Computed values

## TiZrCN [No. 160], -0.8% uniaxial deformation along [1-100]
PBEsol+DMFT results
largest lasting moment of a d shell in the paramagnet: 0.048 μB
largest instantaneous moment of a d shell: 1.471 μB
mass enhancement of the quasiparticles: 1.077

## Ti2Sb [P63/mmc]
PBEsol+DMFT results
largest lasting moment of a d shell in the paramagnet: 0.311 μB
largest instantaneous moment of a d shell: 1.720 μB
mass enhancement of the quasiparticles: 1.338